C on Si's site near the interface of SiO2 on 4H-SiC(1-100), 2.7 Å into the amorphous SiO2 from interface 1, at a site bonded to 4 O by HISS (remark: one site in one model; one charge is only metastable; the same calculation in HSE06 missed its lab check) => (0/-2) charge transition level above the VBM of 4H-SiC 3.84 eV